crystal  symmetry  case  theory  result
CaHfSb2  R-3m  -  r2SCAN+rVV10  mean energy of a set of vacancies 2.49 eV
Sn2CuCoZr2  No. 156  (01-13)-oriented surface  r2SCAN  surface energy 1.68 J/m2
NiLi2OF2  No. 139  -  r2SCAN+rVV10  volume 8.4 Å³/atom
In2TeS5  No. 1  (-112)-oriented surface  r2SCAN+rVV10  surface energy 0.34 J/m2
Au2PdHf  No. 59  (011)-oriented surface  r2SCAN  work function 4.83 eV
Al7CuSr2  No. 115  -  r2SCAN+rVV10  magnetic moment 0.00 μB/atom
SnMg2GeN4  No. 31  -  HSE06  electronic permittivity 4.83; lowest optical vibration at Γ 109 cm⁻¹; highest vibration at Γ, with the longitudinal shift 792 cm⁻¹
BiAg3Se3  No. 161  -  HSE06  calculated least direct gap 1.72 eV; calculated band gap with spin-orbit coupling 0.90 eV